At the PET-OMAD-S+D3(BJ) (machine-learned potential) level, Al8Sb7As (Fmm2) shows a formation energy of -0.07 eV/atom. According to DFT (r2SCAN), SrPdSb2O6 (R3) (remark: doubtful: two programs disagree under PBEsol) has a hole mass (harmonic mean over directions) of 4.405 m_e, an elastic constant C11 of 88.05 GPa, an elastic constant C12 of 74.40 GPa and an elastic constant C33 of 17.57 GPa. At the WC level, InAl2N2P (P3m1) shows a theoretical band gap of 0.00 eV. At the MACE-MPA-0 (machine-learned potential) level, Ni2CoAl4 (R-3m) (remark: doubtful: it relaxed to a cell whose proportions differ from the given one's by over 8%) shows a volume of 14.7 Å³/atom.